SiC [F-43m], B_Si at the C core of the 30° Shockley partial dislocation, Burgers vector 1/6⟨112⟩, line along ⟨110⟩, glide plane (111), core structure: glide set, with its core atoms paired along the line, one defect per 12.3 Å of line
functional: HSE06 on r2SCAN geometries
remark: the same calculation in r2SCAN missed its lab check in Si
binding energy to the dislocation (positive if they attract, charge -1): 0.34 eV
binding energy to the dislocation (positive if they attract, charge +1): 1.74 eV
binding energy to the dislocation (positive if they attract, charge 0): 0.81 eV